DFT results

Formula  System  Method  Remark  Result
CH3CH2CH3 on the Ru/Si-terminated CsCl-type RuSi(110) surface  -  detailed balance with unit sticking on r2SCAN+rVV10//rev-vdW-DF2  the same calculation in rev-vdW-DF2 missed its lab check on binding energies  log10 of the desorption rate constant in s⁻¹ at 200 °C 11.0; log10 of the desorption rate constant in s⁻¹ at 300 °C 11.7; log10 of the desorption rate constant in s⁻¹ at 400 °C 12.1
gaseous MoBr2(CO)2  name: dibromodicarbonylmolybdenum  CCSD(T)//ωB97X-D3(BJ)  not checked against measurements  vertical ionization potential 8.44 eV; adiabatic IE 8.23 eV; vertical electron affinity 2.61 eV; adiabatic electron affinity (AEA) 3.06 eV; VDE of the anion 3.36 eV
e + BrNO → Br + NO+ + 2e (dissociative ionization, gas phase)  -  ωB97M-V//ωB97X-D3(BJ)  not checked against measurements  thermodynamic threshold energy at 0 K 10.33 eV
the gas-phase dissociative ionization e⁻ + WPhF5 → WPhF4 + F⁺ + 2 e⁻  -  PBE0-D3(BJ)//ωB97X-D3(BJ)  not checked against measurements  thermodynamic threshold energy at 0 K 21.44 eV
gas-phase dissociation Ge(NHMe)(NEtMe)⁻ → Ge(NHMe) + NEtMe⁻  -  ωB97M-V//ωB97X-D3(BJ)  not checked against measurements; the ion is at best metastable  fragmentation energy at 0 K 2.23 eV
aqueous cleavage of the Si-O bond of Si(CH2SiH3)(OH)2-OSiH3 (a cluster model of a low-k film or a silane's monolayer) by HF with H3O⁺  3 further explicit waters, etchant at 1 mol/L, its parts already together, an alternative to the lowest path found, associative path  ωB97M-V/SMD//B3LYP-D4  this method missed its lab check  ΔG‡(25 °C, largest rise from reactants or any earlier minimum) 68.7 kJ/mol
amorphous Al2O3 with 7.2 OH per nm²  reaction O-H* + HfCl4 → O-HfCl3* + HCl at a full inhibitor layer of (dimethylamino)trimethylsilane (bound by SiMe3(NMe2) + H* → SiC3H9* + C2H7N; 2.7 per nm²), 1.11 nm² cell, gas at 10 Pa  transition-state theory on rev-vdW-DF2//r2SCAN+rVV10  not checked against measurements; one patch of a glass that a learned potential made; the slab has a lower form; with estimated vibrations  activation energy for reaction out of the adsorbed state from the Arrhenius equation at 250 °C 0.67 eV; log10 of the surface reaction rate constant relative to the adsorbed state, k in s⁻¹, T = 250 °C 6.7; log10 of the reverse rate constant in s⁻¹ at 250 °C 10.3; log10 of the probability of reaction per gas-surface collision at 250 °C -7.1
(111)-oriented silicon with its outermost atoms capped 1:1 by OH  Cl atom (in Cl3Hf; bonded to Hf; one of 3 alike) of the adsorbed product of the step O-H* + HfCl4 → O-HfCl3* + HCl, coverage 0.87 per nm²  r2SCAN+rVV10  an idealized termination; the product may have lower forms  bond length d(Cl-Hf) 2.33 Å; vertical distance above the highest heavy atom of the adsorbate-free surface 2.6 Å
gaseous MoCl4(NEtMe)⁺  singlet, cation of: tetrachloro(ethylmethylamido)molybdenum  r2SCAN-D4//ωB97X-D3(BJ)  the ion is at best metastable  ΔE_elec(triplet − singlet) 0.55 eV
gas-phase reaction CH3CH2SH + cyclo[OSiH2OSiH2] → CH3CH2SSiH2OSiH2OH  second reactant: a molecular model of a siloxane ring of two Si; surface modeled: silica  transition-state theory with Eckart tunneling on r2SCAN-D4//ωB97X-D3(BJ)  not checked against measurements  log10 k at 100 °C (high-pressure limit, k in cm³ molecule⁻¹ s⁻¹) -23.8; log10 k at 200 °C (high-pressure limit, k in cm³ molecule⁻¹ s⁻¹) -21.9; log10 k at 300 °C (high-pressure limit, k in cm³ molecule⁻¹ s⁻¹) -20.6; log10 k at 400 °C (high-pressure limit, k in cm³ molecule⁻¹ s⁻¹) -19.6
carbon at the Mo(110)//bcc Ta(110) coincidence interphase boundary  one solute atom per 0.63 nm², matched at 9:8 surface cells, rotated by 19.5°, Ta strained by 1.1% and 1.1%  r2SCAN  not checked against measurements; an idealized interface, with no sites tried inside the Ta; an atom of the conductor has entered the other material  free-surface segregation energy from an interstitial site in bulk Mo (negative if bound) (solute on the Ta fracture surface) -2.90 eV
reaction Ru(dmbd)(CO)3(g) + 3 CH3OH(g) → Ru(s) + dmbd(g) + 3/2 CO2(g) + 3 HCHO(g) + 3/2 CH4(g)  dmbd: 2,3-dimethylbutadiene  rev-vdW-DF2  this method missed its lab check, putting depositions too far uphill  electronic reaction energy ΔEr 1.07 eV; Gibbs reaction energy at 200 °C, all gases at 1 bar each -1.11 eV; Gibbs reaction energy at 300 °C, all gases at 1 bar each -1.49 eV; Gibbs reaction energy at 400 °C, all gases at 1 bar each -1.87 eV